| formula | symmetry | theory | volume [Å³/atom] |
|---|---|---|---|
| cubic perovskite KBiO$_{3}$ | Pm$\bar{3}$m | DFT (PBE) | 16 |